We ran TASK on r2SCAN geometries on SiGe (F-43m) at a substitutional C doping level of 7.3×10²⁰ cm⁻³ (Si-site dopant fraction x = 3.12%) (ordered alloy, periodic array of neutral dopants, at the undoped r2SCAN lattice, no spin-orbit coupling) (remark: the same calculation in HSE06 missed its lab check; other states lie between the host-like edges) and found that its calculated change in the band gap on doping (between the host-like band edges) is -0.012 eV.

We ran HSE06 on r2SCAN geometries on 4H-SiC (P63mc) with Sn on 1.56% of the Si sites (7.6×10²⁰ cm⁻³) (periodic array of neutral dopants, site beside 4 C (hexagonal), at the undoped r2SCAN lattice, site symmetry 3m, no spin-orbit coupling) (remark: this method missed its lab check; another form is close in energy, and other methods may prefer it) and found that its calculated change in the band gap on doping (between the host-like band edges) is -0.004 eV.

We ran LAK on r2SCAN geometries on InAs (space group F-43m) doped with P to 1.1×10²¹ cm⁻³ (6.25% substitution of As) (periodic array of neutral dopants, at the undoped r2SCAN+rVV10 lattice, no spin-orbit coupling) (remark: the same calculation in HSE06 missed its lab check) and found that its calculated change in the band gap on doping (between the host-like band edges) is 0.020 eV.

When Fd-3m Ge_(1−x)Sn_x with x = 0.463% (2.0×10²⁰ substitutional Sn atoms per cm³) (periodic array of neutral dopants, at the undoped r2SCAN lattice, no spin-orbit coupling, conduction band edge taken at L) is calculated with TASK on r2SCAN geometries (remark: the same calculation in HSE06 missed its lab check; other states lie between the host-like edges; the band edge that is followed isn't the host's outermost in this method), the calculated change in the band gap on doping (between the host-like band edges) is -0.001 eV.

When InGaZnO₄ in the R3m structure with 11.1% Nb occupancy of the Zn positions (dopant density 1.4×10²¹ cm⁻³) (crystal with Ga and Zn in separate layers, periodic array of neutral dopants, at the undoped r2SCAN lattice, no spin-orbit coupling) is calculated with LAK on r2SCAN geometries (remark: the same calculation in HSE06 missed its lab check), the calculated change in the band gap on doping (between the host-like band edges) is 0.213 eV.

We ran r2SCAN on SiGe (F-43m) with Ga on 3.7% of the Si sites (8.7×10²⁰ cm⁻³) (ordered alloy, periodic array of neutral dopants, at the undoped r2SCAN lattice, no spin-orbit coupling) (remark: the same calculation in HSE06 missed its lab check) and found that its calculated change in the band gap on doping (between the host-like band edges) is -0.080 eV.

When InAs (space group F-43m) doped with Ge to 1.1×10²¹ cm⁻³ (6.25% substitution of As) (periodic array of neutral dopants, at the undoped r2SCAN+rVV10 lattice, no spin-orbit coupling) is calculated with LAK on r2SCAN geometries (remark: the same calculation in HSE06 missed its lab check), the calculated change in the band gap on doping (between the host-like band edges) is -0.061 eV.

When Ge (Fd-3m) with C on 0.781% of the Ge sites (3.4×10²⁰ cm⁻³) (periodic array of neutral dopants, at the undoped r2SCAN lattice, no spin-orbit coupling, conduction band edge taken at L) is calculated with TASK on r2SCAN geometries (remark: the same calculation in HSE06 missed its lab check; other states lie between the host-like edges; the band edge that is followed isn't the host's outermost in this method), the calculated change in the band gap on doping (between the host-like band edges) is -0.060 eV.